r²SCAN predicts that the 24 Ga atoms in InGaZnO4 in the amorphous phase (defect-free, melt-quenched sample 4) (remark: such values missed their lab check; a learned potential made the glass) has a mean size of the quadrupole coupling C_Q of ⁷¹Ga (over all) of 16.1 MHz, a mean size of the quadrupole coupling C_Q of ⁷¹Ga (over the 17 bonded to 4 O) of 17.6 MHz and a mean size of the quadrupole coupling C_Q of ⁷¹Ga (over the 5 bonded to 5 O) of 13.2 MHz.